compound & system & functional & mean distance to the closest neighbouring atom [Å] & film thickness (nucleus to nucleus) [Å] & shortest interatomic distance d$_{min}$ [Å] \\
\hline
L10 NiCu & (110) surface, t$_{film}$ = 10.5 Å & PBEsol & 2.444 & 8.761 & 2.407 \\